DFT results

[DFT (PBEsol)] ordered W₀.₅Mo₀.₅C(10-10) in #164, t_film = 7.6 Å: N(E) within ~0.2 eV of E_F = 0.401 states/eV per atom
[DFT (PBEsol)] hexagonal NiSe(10-10) in #194, t_film = 6.3 Å: WF = 5.03 eV